Simulation summary

| formula | symmetry | system | theory | remark | result |
|---|---|---|---|---|---|
| triclinic MgGa | P-1, triclinic | Cd on the Ga site (Cd_Ga), 1 in every 16 substituted | HSE06 | - | density of states within about 0.4 eV of the Fermi level 0.283 states/eV per atom |
| tetragonal Pd5HgSe | P4/mmm, tetragonal | I on the Se site (I_Se), 1 in every 4 substituted | PBEsol | - | density of states within about 0.4 eV of the Fermi level 0.385 states/eV per atom |
| orthorhombic Pd2Sn | Pnma, orthorhombic | W on the Sn site (W_Sn), 1 in every 8 substituted | PBEsol | - | density of states within about 0.4 eV of the Fermi level 0.488 states/eV per atom |
| Au2AgAlTe4 | I-42m | Mn substituting for Au, 1 in 8 | PBEsol | - | density of states within about 0.4 eV of the Fermi level 0.491 states/eV per atom; spin polarisation near the Fermi level 6.51 %; net spin moment of the cell 3.9 μB; largest spin moment on one atom 3.966 μB |
| tetragonal Th2Pd2In | P4/mbm, tetragonal | - | HSE12 | - | density of states within about 0.4 eV of the Fermi level 0.526 states/eV per atom |
| RuNi4Al5 | P4/mmm | Cd substituting for Al (site 3 of 3), 1 in 20 | HSE06 | - | density of states within about 0.4 eV of the Fermi level 0.314 states/eV per atom |
| orthorhombic Zr2Zn3Al2Sn | F222, orthorhombic | - | r2SCAN | - | density of states within about 0.4 eV of the Fermi level 0.241 states/eV per atom |
| tetragonal TaW2Mo5 | P4_2/mmc, tetragonal | - | LAK | - | density of states within about 0.4 eV of the Fermi level 0.429 states/eV per atom |
| tetragonal Mg2Pt9Ag | P4/mmm, tetragonal | Zn on the Mg site (Zn_Mg), 1 in every 4 substituted | SOGGA11 | - | density of states within about 0.4 eV of the Fermi level 0.779 states/eV per atom |
| orthorhombic WMo2Ru5 | Fmm2, orthorhombic | neutral missing W atom (V_W), calculated in a cell of 32 atoms | r2SCAN+SOC | - | density of states within about 0.4 eV of the Fermi level 0.891 states/eV per atom |
| Mo2GaC MAX phase | P63/mmc | V substituting for Mo, 1 in 16 | r2SCAN | - | density of states within about 0.4 eV of the Fermi level 0.562 states/eV per atom |
| hexagonal W2Cr2CN3 | P-6m2, hexagonal | - | PBEsol | - | density of states within about 0.4 eV of the Fermi level 0.546 states/eV per atom |
| Ag2V3S6Se | P31m | - | r2SCAN | - | density of states within about 0.4 eV of the Fermi level 0.463 states/eV per atom |
| triclinic ordered Mg0.8Zn0.2In | P-1, triclinic | neutral missing In atom (V_In) (next to 4 In, 7 Mg and 1 Zn), calculated in a cell of 30 atoms | HSE06 | - | density of states within about 0.4 eV of the Fermi level 0.342 states/eV per atom |
| tetragonal UFe2P2 | P4/nmm, tetragonal | Mn on the Fe site (Mn_Fe) (4-fold site), 25% Mn doping | r2SCAN+SOC | doubtful: the average over energy may be far from the value at the Fermi level itself, and can even change the other way | density of states within about 0.4 eV of the Fermi level 0.910 states/eV per atom |
| orthorhombic ordered Ta0.25Nb0.75N | Imm2, orthorhombic | - | PBEsol | - | density of states within about 0.4 eV of the Fermi level 0.143 states/eV per atom |